First-principles data

At the r2SCAN+U level, orthorhombic WO(PO4) in P212121 shows an electron effective mass me* along the a direction of 0.44 m_e and an electron m* (∥ c) of 48 m_e.
At the r2SCAN+rVV10 level, tetragonal K2Ca2BiP in P4mm shows an electron mass m* in the basal (ab) plane of 0.24 m_e and an electron m* (∥ c) of 0.35 m_e.
At the r2SCAN+rVV10 level, monoclinic NH4C2HO4 in P21/c shows an effective mass mn* for electrons 3° away from [101] of 1.4 m_e, an electron m* at 23° relative to the a axis of 3.2 m_e and an electron effective mass along b of 8.0 m_e.
According to r2SCAN, PrAlO3 in R-3c has an electron mass m* in the basal (ab) plane of 0.70 m_e and an electron m* (∥ c) of 0.73 m_e.
At the r2SCAN+U level, monoclinic WP3O9 in Cc shows a CB effective mass me* at 7° from the a* direction of 0.51 m_e, an electron effective mass along b of 0.52 m_e and a me* (7° from [001]) of 0.53 m_e.
According to r2SCAN+rVV10, monoclinic tin(IV) bromide in P21/c has an electron effective mass along [101] of 0.64 m_e, an electron effective mass along [10−1] of 0.90 m_e and an electron effective mass along b of 0.94 m_e.
According to r2SCAN+rVV10, tetragonal silver tungsten sulfide in P-42m has an electron mass m* in the basal (ab) plane of 1.8 m_e and an electron m* (∥ c) of 0.83 m_e.
At the r2SCAN+rVV10 level, RbTmTe4 in P4/nbm shows an electron mass m* in the basal (ab) plane of 0.44 m_e and an electron m* (∥ c) of 5.6 m_e.
According to r2SCAN, monoclinic CaY2IrO6 in P21/c has an electron effective mass along b of 7.0 m_e and an electron effective mass me* along the a direction of 8.6 m_e.
According to r2SCAN+U, CoNb2O6 in C2/m has an effective mass mn* for electrons 3° away from [101] of 0.83 m_e, an electron effective mass along b of 2.4 m_e and an effective mass mn* for electrons 10° away from [10−1] of 7.1 m_e.
At the r2SCAN level, hexagonal LiCa2Zn2P3 in P63/mmc shows an electron mass m* in the basal (ab) plane of 0.17 m_e and an electron m* (∥ c) of 3.2 m_e.
According to r2SCAN, monoclinic Sr2CuRuO6 in Cm has a me* (11° from [001]) of 2.8 m_e, an electron effective mass along b of 3.2 m_e and a CB effective mass me* at 11° from the a* direction of 7.6 m_e.